First-principles data

1. bare Ir(111), ordered monolayer of the thiol C6H5F9S (R-SH → RS* + ½ H2, R = 1H,1H,2H,2H-perfluorohexyl), 2.62 molecules per nm², 1 per cell: r²SCAN+rVV10 on rev-vdW-DF2 geometries (remark: not checked against measurements) substrate workfunction (WF) before SAM deposition 5.65 eV
2. bare Al(111), ordered monolayer of the carboxylic acid C9H18O2 (R-COOH → RCOO* + ½ H2, R = octyl), 4.84 molecules per nm², 1 per cell: optB88-vdW on rev-vdW-DF2 geometries (remark: not checked against measurements; noisy by about 0.05 eV) substrate workfunction (WF) before SAM deposition 4.26 eV